Task: estimate the r2SCAN result for MgScCrS4 (space group Imma).
Answer: formation energy -1.63 eV/atom

Q: What does r2SCAN give for Sr3Fe2O5 (space group Immm)?
A: The elongation of the equilibrium shape is 1.01, the flatness of the equilibrium shape is 1.16, the share of the equilibrium shape on its main form of face is 39 %, the mean surface energy of the equilibrium shape is 0.85 J/m², the formation energy of a 5 nm particle is -2.289 eV per atom and the sphericity of the equilibrium shape is 0.88.

Task: estimate the band alignment in G0W0 (on r2SCAN's bands) result for the NaPb$_2$IO$_6$(100) surface (space group P2$_1$/c, no. 14).
Answer: ionisation energy by G0W0 at the most stable face 6.13 eV and electron affinity by G0W0 at the most stable face 1.23 eV

Task: estimate the r2SCAN result for the (0001) surface of Hf2NbMn8Al (space group P3m1).
Answer: surface energy 1.92 J/m2

Task: estimate the r2SCAN result for Hf2Fe3Ir (space group P63/mmc).
Answer: bulk modulus 182 GPa

Task: estimate the r2SCAN result for FeCo6In3 (space group P21/m).
Answer: magnetic moment 1.19 μB/atom

Task: estimate the r2SCAN result for monoclinic vanadium(III) oxide.
Answer: bulk modulus 201 GPa
Experimentally, V2O3 (R-3c) has a bulk modulus of 173.5 GPa.

Task: estimate the the study of adsorption in HSE06+D4 (starting from r2SCAN's structures) result for the nickel ferrite(001) surface (space group P4$_1$22, no. 91) (slab: large).
Answer: adsorption energy of OH by HSE06+D4 0.098 eV